First-principles data

At the B2GP-PLYP-D3(BJ)//ωB97X-D3(BJ) level, gaseous Ge(dmae)2 (name: bis(2-dimethylaminoethoxo)germanium) (remark: not checked against measurements) shows a vertical IP of 7.11 eV and an adiabatic ionization potential of 6.35 eV.

According to CCSD(T)//ωB97X-D3(BJ), gaseous Cu(O2CH)2 (name: bis(formato)copper) (remark: not checked against measurements; a large triples correction) has a vertical IP of 10.39 eV and an adiabatic ionization potential of 9.79 eV.

At the CCSD(T)//ωB97X-D3(BJ) level, gaseous Ni(allyl)2 (name: bis(allyl)nickel) (remark: not checked against measurements) shows a vertical IP of 7.68 eV, an adiabatic ionization potential of 7.62 eV, an adiabatic electron affinity of -0.18 eV and an anion vertical detachment energy of 0.84 eV.

According to CCSD(T)//ωB97X-D3(BJ), gaseous WHCl5 (name: pentachlorohydridotungsten) (remark: not checked against measurements) has a vertical IP of 10.53 eV, an adiabatic ionization energy (rearranged cation) of 7.48 eV, an EA_v of 3.35 eV, an adiabatic electron affinity of 3.83 eV and an anion vertical detachment energy of 3.96 eV.

According to r2SCAN-D4//ωB97X-D3(BJ), gaseous AsMe2(OtBu) (name: (tert-butoxy)dimethylarsine) (remark: not checked against measurements) has a vertical IP of 8.23 eV and an adiabatic ionization potential of 7.77 eV.

According to CCSD(T)//ωB97X-D3(BJ), gaseous InPhCl2 (name: dichloro(phenyl)indium) (remark: not checked against measurements) has a vertical IP of 9.79 eV, an adiabatic ionization potential of 9.43 eV, an EA_v of 0.43 eV, an adiabatic electron affinity of 1.75 eV and an anion vertical detachment energy of 2.77 eV.

According to B2GP-PLYP-D3(BJ)//ωB97X-D3(BJ), gaseous FeCpMe(CO)2 (name: dicarbonyl(cyclopentadienyl)(methyl)iron) (remark: not checked against measurements; spin-contaminated) has a vertical IP of 7.95 eV, an adiabatic ionization potential of 7.91 eV and an anion vertical detachment energy of 0.54 eV.

At the B2GP-PLYP-D3(BJ)//ωB97X-D3(BJ) level, gaseous LaEt3 (name: triethyllanthanum) (remark: not checked against measurements) shows a vertical IP of 7.38 eV, an adiabatic ionization potential of 6.52 eV, an adiabatic electron affinity of 0.18 eV and an anion vertical detachment energy of 0.57 eV.

According to ωB97M-V//ωB97X-D3(BJ), gaseous B(NH2)(NHtBu)2 (name: aminobis(tert-butylamino)borane) has a vertical IP of 7.97 eV.

At the CCSD(T)//ωB97X-D3(BJ) level, gaseous GaMe(NHtBu) (name: (tert-butylamido)(methyl)gallium) (remark: not checked against measurements) shows a vertical IP of 7.18 eV, an adiabatic ionization potential of 5.89 eV, an EA_v of 0.82 eV, an adiabatic electron affinity of 1.29 eV and an anion vertical detachment energy of 1.63 eV.

According to CCSD(T)//ωB97X-D3(BJ), gaseous MoFCl5 (name: pentachlorofluoromolybdenum) (remark: not checked against measurements) has a vertical IP of 11.09 eV and an adiabatic ionization potential of 10.15 eV.

According to CCSD(T)//ωB97X-D3(BJ), gaseous Te(NEt2)(OH) (name: (diethylamido)(hydroxo)tellurium) (remark: not checked against measurements) has a vertical IP of 8.02 eV, an adiabatic electron affinity of 0.63 eV and an anion vertical detachment energy of 1.93 eV.

According to r2SCAN-D4//ωB97X-D3(BJ), gaseous Mg(OMe)2 (name: dimethoxomagnesium) (remark: not checked against measurements; this method's vertical and adiabatic electronic energies are in an impossible order, so at least one is poor) has a vertical IP of 8.54 eV and an adiabatic ionization potential of 8.58 eV.

According to CCSD(T)//ωB97X-D3(BJ), gaseous Fe(acac) (name: (acetylacetonato)iron) (remark: not checked against measurements; a ground state's spin is unsure) has a vertical IP of 6.66 eV and an adiabatic ionization potential of 6.24 eV.

At the r2SCAN-D4//ωB97X-D3(BJ) level, gaseous VCp(OH) (name: (cyclopentadienyl)(hydroxo)vanadium) (remark: not checked against measurements) shows a vertical IP of 7.07 eV and an adiabatic ionization potential of 6.92 eV.

According to PBE0-D3(BJ)//ωB97X-D3(BJ), gaseous PtF(acac) (name: (acetylacetonato)fluoroplatinum) (remark: not checked against measurements) has a vertical IP of 8.45 eV, an adiabatic ionization potential of 8.24 eV, an EA_v of 1.38 eV, an adiabatic electron affinity of 1.80 eV and an anion vertical detachment energy of 2.45 eV.

According to r2SCAN-D4//ωB97X-D3(BJ), gaseous Pt(CO)3(SMe2) (name: tricarbonyl(dimethyl sulfide)platinum) (remark: not checked against measurements) has a vertical IP of 7.90 eV, an adiabatic ionization potential of 7.45 eV, an adiabatic electron affinity (anion is a weakly bound complex of fragments) of 1.33 eV and a VDE of the anionic complex of weakly interacting fragments of 1.82 eV.

At the r2SCAN-D4//ωB97X-D3(BJ) level, gaseous Hf(NMe2)3(SMe) (name: tris(dimethylamido)(methanethiolato)hafnium) (remark: not checked against measurements) shows a vertical IP of 7.12 eV and an adiabatic ionization potential of 6.89 eV.

According to r2SCAN-D4//ωB97X-D3(BJ), gaseous NiCl2(NCMe) (name: (acetonitrile)dichloronickel) (remark: not checked against measurements; this method's vertical and adiabatic electronic energies are in an impossible order, so at least one is poor) has a vertical IP of 9.11 eV and an adiabatic ionization potential of 9.31 eV.